Computed values

| Crystal | Space group | Functional | Crystallographic density Dx [g/cc] | Energy above the convex hull of competing phases [meV/atom] | Atomisation energy per atom [eV/atom] | Fermi-level density of states [per eV per atom] |
|---|---|---|---|---|---|---|
| BiMoO4 | Cmcm | r2SCAN+rVV10 | 7.64 | 14 | 5.20 | 0.19 |